Cl/Co(0001) with 9.5 Cl atoms nm⁻² adsorbed on the originally clean surface, 0.63 nm² supercell by r²SCAN+rVV10 (remark: from a provisional projection) → mean Cl-Co ICOHP (added Cl bonded to 3 Co, in an fcc hollow) -1.53 eV, mean Cl-Co bond order ICOBI (added Cl bonded to 3 Co, in an fcc hollow) 0.23